We ran PBEsol on ordered Cd0.25Mg0.75S0.625Se0.375 (space group P3m1) (+3% biaxial strain in the (0001) plane) and found that its me* is 0.20 m_0.
We ran PBE on YLaNa2O4 (space group C2/m) and found that its me* is 0.45 m_0.
We ran r²SCAN on ordered Cs1.5Rb0.5PtCl6 (space group P-4m2) (+6.75% shear strain between [001] and [100]) (remark: doubtful) and found that its me* is 0.87 m_0.
When BiSbSTe2 (space group R3m) is calculated with PBE+D3(BJ), the me* is 0.22 m_0.
We ran BLYP on LiNbO3-type TiMnO3 (at 8 GPa) (remark: doubtful) and found that its me* is 2.10 m_0.
When a two-dimensional crystal of GaSe (+1.5% uniaxial strain along a shortest lattice vector, other dimensions held) is calculated with LDA, the me* is 0.14 m_0.
We ran PBE on Mg4PI5 (space group P-62m) and found that its me* is 0.23 m_0.
We ran rSCAN on Al3PAs2 (space group Cmc21) (-1.5% uniaxial strain along [010]) and found that its me* is 0.32 m_0.
When ordered In0.2Ga0.8P (space group R3m) (at 0.5 GPa) is calculated with SCAN (remark: doubtful: the result may have an error that comes from the set-up or the analysis), the me* is 0.21 m_0.
We ran PBEsol on ordered Na0.5Li0.5S (space group P3m1) and found that its me* is 0.50 m_0.
When Ba2Na2H3F3 (space group P-4m2) (at 12 GPa) is calculated with PBEsol, the me* is 0.91 m_0.
When ZrSiC2 (space group P63mc) is calculated with optB88-vdW, the me* is 0.50 m_0.
We ran r²SCAN on Al5GaAs6 (space group P3m1) and found that its me* is 0.33 m_0.
When ordered Cs0.5Rb0.5CdF3 (space group Fm-3m) (+2% uniaxial strain along [111], other dimensions held) is calculated with PW91, the me* is 0.41 m_0.
When ordered InGa0.5Al0.5O3 (space group Cm) (+0.5% biaxial strain in the (100) plane) is calculated with PBE, the me* is 0.22 m_0.
Measurements on unstrained TiO2 (anatase, I41/amd) find an electron mass of 1 m_e (approximate). We ran PBEsol on anatase (TiO2) (+1.5% biaxial strain in the (100) plane) and found that its me* is 0.59 m_0.